First-principles data

Calculations on RaAl2(CO3)2(OH)4·3H2O in P-1, No. 2 with r2SCAN+rVV10 yield an average Bader volume per Ra atom of 27.2 Å³, an average Bader volume per Al atom of 3.2 Å³, an average Bader volume per H atom of 1.8 Å³, an average Bader volume per C atom of 3.0 Å³ and an average Bader volume per O atom of 14.9 Å³.